First-principles data

[r2SCAN+rVV10] bare hexagonal La2O3(0001), etch step COF2(g) → COF (on 1 La and 1 O) + F (on 3 La), with the surface's La-O formed (COF2 breaking its C-F bond), 1.20 nm² cell (remark: the saddle covers only a later part of the step): change in surface-normal dipole per cell at the TS vs. the pre-reaction surface (outward positive) = -0.67 e Å
[r2SCAN+rVV10] slab of Si(110) whose top-layer atoms are each capped with one H, etch step (*Si)(*SiH)2SiBr + HCl(g) → (*Si)(*SiH)SiBrCl + *SiH2 (HCl breaking the Si-Si chain bond), simulation box with 1.25 nm² in-plane area: change in perpendicular dipole moment per cell from the starting surface to the end of the step (positive towards the vacuum, any evolved gas removed) = -0.08 e Å
[r2SCAN+rVV10] Si0.5Ge0.5(100), with OH on each dimer's Si and H on its Ge, on alternate sides of the row, etch step (*Ge)2(*GeH)Si(OH) + HBr(g) → (*Ge)2SiBr(OH) + *GeH2 (HBr breaking the Si-Ge dimer bond), at the Si that starts bonded to O at 1.66, Ge at 2.39, Ge at 2.39 and Ge at 2.46 Å, whose 2.46 Å bond breaks, 1.22 nm² cell (remark: one random arrangement of the alloy): change in perpendicular dipole moment per cell from the starting surface to the end of the step (positive towards the vacuum, any evolved gas removed) = -0.14 e Å
[r2SCAN+rVV10] fluorinated bixbyite Y2O3(111), with 3.1 bridging F per nm², etch step *YF2 + HF(g) → *YF2-F + H (on 1 O) (HF splitting its H-F bond), 1.94 nm² cell (remark: the product has a lower form): change in the slab's outward dipole per simulation cell from the unreacted surface to the products before desorption = -0.37 e Å